Calculated properties

Within r2SCAN, a (100)-oriented Co$_2$CaSiP surface in I4mm (5.7 Å slab) is found to have a density of states within about 0.2 eV of the Fermi energy of 0.619 states/eV per atom.
Within PBEsol, the (110) surface of Ti3TaMn2 in P4/mmm (8.4 Å film) is found to have a density of states within about 0.2 eV of the Fermi energy of 1.104 states/eV per atom.
Within PBEsol, a (001)-oriented Ag$_2$Mg$_4$Sr surface in P4$_2$/mnm (4.6 Å slab) (remark: doubtful) is found to have a density of states within about 0.2 eV of the Fermi energy of 0.530 states/eV per atom.
a (10$\bar{1}$0)-oriented IrMn$_5$ surface in P$\bar{6}$2m (11.3 Å slab) was studied in LDA, where its density of states within about 0.2 eV of the Fermi energy equals 1.231 states/eV per atom.
Within r2SCAN, a (101) film of Ba4CaZn (about 8 Å thick (on the ordered crystal's own axes)) is found to have a density of states within about 0.2 eV of the Fermi energy of 1.684 states/eV per atom.
Within r2SCAN, a (010)-oriented Ga$_4$PdPtSc$_2$ surface in Amm2 (4.2 Å slab) is found to have a density of states within about 0.2 eV of the Fermi energy of 0.646 states/eV per atom.
Within r2SCAN, a (11$\bar{2}$0)-oriented AlMgB$_4$ surface in P6/mmm (4.5 Å slab) is found to have a density of states within about 0.2 eV of the Fermi energy of 0.264 states/eV per atom.
A film with its surfaces parallel to the (110) planes of NiPt$_2$Y$_3$ (t$_{film}$ ≈ 12 Å, surface ∥ parent {110}_cubic, outermost Pt → Co) was studied in HSE03, where its density of states within about 0.2 eV of the Fermi energy equals 0.679 states/eV per atom.
Within AM05, a (100)-oriented NiLa$_3$ surface in Pnma (3.5 Å slab) is found to have a density of states within about 0.2 eV of the Fermi energy of 2.214 states/eV per atom.
NiNb$_2$ in I4/mcm was studied in vdW-DF3-opt1, where its density of states within about 0.2 eV of the Fermi energy equals 1.211 states/eV per atom.
Cu$_2$AgCa$_2$ in C2/c was studied in HISS, where its density of states within about 0.2 eV of the Fermi energy equals 0.336 states/eV per atom.
Within BEEF-vdW, a (001)-oriented AgSr$_2$ surface in C2/m (7.5 Å slab) is found to have a density of states within about 0.2 eV of the Fermi energy of 0.940 states/eV per atom.
Within r2SCAN, a (10$\bar{1}$0)-oriented Pb$_2$Ti$_6$O surface in P$\bar{3}$m1 (10.3 Å slab) is found to have a density of states within about 0.2 eV of the Fermi energy of 1.035 states/eV per atom.
Within PBEsol, the (100) surface of TaW4 in I4/m (14.2 Å film) is found to have a density of states within about 0.2 eV of the Fermi energy of 0.640 states/eV per atom.
Within PBEsol, a (10$\bar{1}$1)-oriented Pd$_4$Mo surface in R$\bar{3}$m (7.1 Å slab) (remark: doubtful) is found to have a density of states within about 0.2 eV of the Fermi energy of 1.481 states/eV per atom.
a (101)-oriented GaCu$_2$La$_2$ surface in P4/mbm (5.2 Å slab) was studied in HSE06 (remark: doubtful), where its density of states within about 0.2 eV of the Fermi energy equals 0.561 states/eV per atom.
Within HSE06, a (100)-oriented Pd$_4$Nb surface in I4/m (9.4 Å slab) is found to have a density of states within about 0.2 eV of the Fermi energy of 0.467 states/eV per atom.
Mg2Au3Bi in P4/mmm was studied in r2SCAN+SOC, where its density of states within about 0.2 eV of the Fermi energy equals 0.385 states/eV per atom.
Within HSE06, a (11$\bar{2}$0)-oriented GaZnAg$_2$Ca$_4$ surface in R$\bar{3}$m (5.1 Å slab) is found to have a density of states within about 0.2 eV of the Fermi energy of 0.649 states/eV per atom.
a (10$\bar{1}$0)-oriented Co$_3$Y$_2$Ge surface in P6$_3$/mmc (9.0 Å slab) was studied in r2SCAN, where its density of states within about 0.2 eV of the Fermi energy equals 0.659 states/eV per atom, its spin polarisation near the Fermi level equals -24.90 % and its largest local spin magnetic moment μ$_{spin}$ equals 1.804 μ_B.
Within HSE03+SOC, a (100)-oriented RuLaGe$_3$ surface in I4mm (4.4 Å slab) is found to have a density of states within about 0.2 eV of the Fermi energy of 0.443 states/eV per atom.
Within optB88-vdW, a (100)-oriented SnSc$_3$O surface in P4/mbm (12.3 Å slab) is found to have a density of states within about 0.2 eV of the Fermi energy of 1.075 states/eV per atom.
Within PBEsol, a (10$\bar{1}$0)-oriented Pd$_2$PtY$_3$Mg$_3$ surface in P$\bar{6}$2m (6.3 Å slab) is found to have a density of states within about 0.2 eV of the Fermi energy of 0.731 states/eV per atom.
The (001) surface of TiVSn in I4/mmm (21.4 Å film) was studied in HSE12s, where its density of states within about 0.2 eV of the Fermi energy equals 0.459 states/eV per atom.
a (10$\bar{1}$0)-oriented Rh$_3$Y$_2$Mg surface in P$\bar{3}$m1 (8.1 Å slab) was studied in HISS, where its density of states within about 0.2 eV of the Fermi energy equals 0.317 states/eV per atom.
Within PBEsol, a (100)-oriented InRh$_2$U$_2$ surface in P4/mbm (7.5 Å slab) is found to have a density of states within about 0.2 eV of the Fermi energy of 2.312 states/eV per atom, a spin polarisation near the Fermi level of 69.27 % and a largest local spin magnetic moment μ$_{spin}$ of 2.079 μ_B.
a (10$\bar{1}$1)-oriented Ni$_6$Nb$_2$Ta$_5$ surface in R$\bar{3}$m (8.3 Å slab) was studied in PBEsol, where its density of states within about 0.2 eV of the Fermi energy equals 1.095 states/eV per atom.
Within LDA, a (110)-oriented In$_2$SbSe surface in P4/mmm (8.9 Å slab) (remark: doubtful) is found to have a density of states within about 0.2 eV of the Fermi energy of 0.270 states/eV per atom.
A film with its surfaces parallel to the (110) planes of Cu$_2$PdSc$_2$ (slab thickness of about 12 Å, indexed in the ordered cell, Cu atoms nearest the surface replaced with Ni) was studied in HSE06, where its density of states within about 0.2 eV of the Fermi energy equals 0.391 states/eV per atom.
Within HSE06, a (11$\bar{2}$0)-oriented Hf$_4$GePN$_2$ surface in P$\bar{6}$m2 (8.2 Å slab) is found to have a density of states within about 0.2 eV of the Fermi energy of 0.358 states/eV per atom.
Within WC, a film with its surfaces parallel to the (010) planes of CuPdCa$_3$ (thickness ≈ 8 Å, indices referred to the ordered cell) is found to have a density of states within about 0.2 eV of the Fermi energy of 0.539 states/eV per atom.
In$_5$TiSc$_4$ in P4/mmm was studied in r2SCAN+rVV10, where its density of states within about 0.2 eV of the Fermi energy equals 0.558 states/eV per atom, its spin polarisation near the Fermi level equals 27.16 % and its largest local spin magnetic moment μ$_{spin}$ equals 0.610 μ_B.